Computed values

| formula | space group | case | method | remark | result | experiment |
|---|---|---|---|---|---|---|
| MgCoFe$_2$B | P4/mmm, No. 123 | - | r2SCAN | doubtful: the cell is unstable against strain in DFT | C$_{11}$ 151.6 GPa; C$_{12}$ 152.3 GPa; C$_{13}$ 68.19 GPa; C$_{33}$ 263.6 GPa; C$_{44}$ 41.64 GPa | - |
| orthorhombic BaSi2 | Pnma | +1.5% biaxial strain in the (010) plane | PBEsol | - | calculated band gap 0.69 eV | unstrained BaSi2 (orthorhombic BaSi2 type, Pnma): band gap 1.3 eV (300 K, indirect) |
| CoC4N2H4Cl2 | Cmmm | - | rVV10 | - | largest atomic spin magnetic moment 0.881 μ_B | - |
| RbReF$_6$ | R$\bar{3}$m, No. 166 | - | PBEsol | - | net magnetic moment μ 0.25 Bohr magnetons per atom | - |
| 21H-SiC | - | +3% biaxial strain in the (0001) plane | r2SCAN | - | unit cell dimension a 3.171 angstrom; c-axis lattice parameter 52.60 angstrom; mass density 3.052 g cm⁻³; average nearest-neighbor distance 1.893 angstrom; smallest first-neighbour distance of carbon 1.891 angstrom; distance from carbon to the furthest atom in its first coordination sphere 1.932 angstrom | unstrained SiC (19H, P3m1): a = 3.08, c = 47.85 Å; unstrained SiC (4H, P63mc): density 3.208 g/cm³ (288 K) |
| ordered Ga$_{0.5}$Al$_{0.5}$P$_{0.75}$Sb$_{0.25}$ | Cm, No. 8 | - | GAM | - | calculated band gap 0.84 eV | - |
| MgLi$_5$ | P$\bar{6}$2m, No. 189 | - | OFR2 | - | DOS within ~0.2 eV of E$_F$ 0.440 states/eV per atom | - |
| V$_5$Ni | P6$_3$/mmc, No. 194 | +1.8% shear strain between [1-100] and [0001] | PBEsol | - | DOS within ~0.4 eV of E$_F$ 1.188 states/eV per atom; strain-induced change in total energy 0.916 meV/atom; tangential stress 1.278 GPa | - |
| ordered MnCoPdGa$_{0.5}$Al$_{0.5}$ | P$\bar{4}$m2, No. 115 | - | HSE03 | - | DOS within ~0.2 eV of E$_F$ 0.337 states/eV per atom; spin polarization near the Fermi level -21.47 %; largest atomic spin magnetic moment 4.149 μ_B | - |
| HfPtVS$_6$ | P312, No. 149 | on the lattice of HfZrVS6 | r2SCAN+D3(BJ) | - | net magnetic moment μ 0.11 Bohr magnetons per atom | - |
| Pt$_4$NiAl$_2$Si$_3$ | Amm2, No. 38 | - | HSE06 | - | calculated band gap 0.00 eV | - |
| VHf2Se6 | P-31m | - | PBEsol+DMFT | - | largest lasting magnetic moment of any d shell in the paramagnetic regime 1.351 μ_B; maximum instantaneous local moment of a d shell 2.096 μ_B; quasiparticle mass enhancement 1/Z 2.185 | - |